DFT (LDA) predicts that the P21/c monoclinic phase of ZrO2 with Ba dopants at 3.12% of cation sites and charge-neutralizing O vacancies at 1.56% of sites (clamped to the polar phase's (001) plane at -1% biaxial strain, in its own lowest orientation, one quasi-random Zr31BaO63 cell) (remark: not checked against measurements) has a mean static dielectric constant at fixed strain of 19.2, an out-of-plane static permittivity at fixed strain, long axis along the film normal and twofold axis in plane of 16.3, an orientationally averaged ε∞ of 5.31, a lowest principal low-frequency permittivity at constant strain, electronic plus ionic of 16.1, an intermediate principal component of the static permittivity tensor (clamped) of 20.4 and a largest eigenvalue of the static dielectric tensor at fixed strain of 21.2.
r²SCAN molecular dynamics predicts that the recoil ejection of Cl from the surface of initially bare Si(100), with buckled dimers (p(2×2)), then modified (added Cl: 6.8 per nm²) (kick along the outward normal to the Cl atom, which has 1 Cl-Si bond to the surface and is outermost, 1.18 nm² cell at 0 K, one trajectory after a recoil of 5.109 eV) has an atomic-sphere-projected spin magnetic moment of the chlorine at 10.13 fs into the trajectory of 0.00 μB, an atomic-sphere-projected spin magnetic moment of the chlorine at 22.52 fs into the trajectory of 0.00 μB, an atomic-sphere-projected spin magnetic moment of the chlorine at 38.03 fs into the trajectory of 0.00 μB, an atomic-sphere-projected spin magnetic moment of the chlorine at 58.63 fs into the trajectory of 0.41 μB and an atomic-sphere-projected spin magnetic moment of the chlorine at 82.47 fs into the trajectory of 0.50 μB.
transition-state theory with Eckart tunneling on PBE0-D3(BJ)//ωB97X-D3(BJ) predicts that the gas-phase reaction MoH2Cp2 + SiH3OH → MoH(OSiH3)Cp2 + H2 (second reactant: a molecular model of a lone silanol, in its smallest model; surface modeled: silica) (remark: not checked against measurements) has a log10 rate constant (cm3 molecule-1 s-1, 100 °C, high-P limit) of -39.7, a log10 rate constant (cm3 molecule-1 s-1, 200 °C, high-P limit) of -34.3, a log10 rate constant (cm3 molecule-1 s-1, 300 °C, high-P limit) of -30.8 and a log10 rate constant (cm3 molecule-1 s-1, 400 °C, high-P limit) of -28.3.
rev-vdW-DF2 gives the reaction H2O* → OH* + H* on Mo(110) precovered with 10.7 F per nm² (1.12 nm² cell) (remark: this method missed its lab check on clean surfaces' barriers; the layer has a lower arrangement that the search missed; the barrier may be too high, as the path starts above the reactants' lowest state; any barrier to entering the layer is left out) an Ea,app (from the gas-phase reactant) of -0.06 eV.
PBE0-D3(BJ)/SMD//B3LYP-D4 predicts that Si-O bond cleavage in Si(OH)3-OB(OH)2 (a borosilicate glass cluster model) by F⁻ in aqueous solution (3 further explicit waters, etchant at 1 mol/L, associative path) (remark: this method missed its lab check) has a Δ‡G at 25 °C (greatest increase from the reactants or any preceding local minimum) of 47.4 kJ/mol and a base-10 logarithm of the per-bond Eyring rate in s⁻¹ at 25 °C and an etchant concentration of 1 mol L⁻¹ of 4.5.
r²SCAN+rVV10 gives regular Hf-O bond near the a-HfO2/a-In2O3 interface (2.0 Å into the amorphous HfO2 from interface 1, total charge 0, reaction: Hf-O + H2O → Hf-OH + H-O) (remark: one path at one site in one model; the bonds that change differ from those named; may include a change elsewhere in the stack; not checked against measurements) an initial-state energy relative to the isolated neutral site and gas-phase H2O of -0.36 eV, an energy at the top of the minimum-energy path relative to the unreacted neutral site and isolated H2O of 0.93 eV and a final-state energy relative to the isolated neutral site and gas-phase H2O of -0.43 eV.
B2GP-PLYP-D3(BJ)//ωB97X-D3(BJ) predicts that gaseous Ru(acac)2(CO)2 (name: bis(acetylacetonato)dicarbonylruthenium) (remark: not checked against measurements) has a vertical ionization energy of 7.64 eV, an adiabatic ionization energy of 7.53 eV, an EA_ad of 0.97 eV and a vertical detachment energy of the anion of 2.70 eV.
CCSD(T)//ωB97X-D3(BJ) gives the reaction SbHF2(g) → SbHF(g) + F(g) (remark: not checked against measurements) a bond dissociation energy (BDE) at 0 K of 4.71 eV.
scalar-relativistic Hartree-Fock gives an isolated neutral N–Tc atom pair (lowest electronic state found, relative to the separate atoms) (remark: not checked against measurements) an interatomic potential energy U(r) at r = 1 Å of 33.34 eV, an interatomic potential energy U(r) at r = 1.1 Å of 17.89 eV, an interatomic potential energy U(r) at r = 1.2 Å of 9.239 eV, an interatomic potential energy U(r) at r = 1.3 Å of 4.543 eV and an interatomic potential energy U(r) at r = 1.4 Å of 2.241 eV.
ωB97X-D3(BJ) predicts that the TiI3···CH3I product complex formed by gas-phase abstraction from TiI4 by CH3 (doublet) has a r_Ti–I (bond cleaved in the reaction) of 2.70 Å, a MBO of the Ti–I bond that breaks in the reaction of 0.63, a C–I separation for the bond created by the reaction of 2.12 Å and a Mayer bond index of the C-I bond that the reaction creates of 1.02.
scalar-relativistic r²SCAN gives an isolated neutral Be–Ge atom pair (lowest electronic state found, head-on collision, by centre-of-mass energy) (remark: not checked against measurements) a r_min at 1000 eV of 0.3066 Å and a r_min at 3000 eV of 0.1855 Å.
r²SCAN with semicore states predicts that an O atom (bonded to 1 In, 1 Ga and 1 Zn at 1.82 to 2.06 Å) in low-density amorphous InGaZnO4 (5.24 g/cm³) (defect-free, quenched sample 5) (remark: such values missed their lab check; a learned potential made the glass) has a NQCC C_Q for ¹⁷O of 4.74 MHz.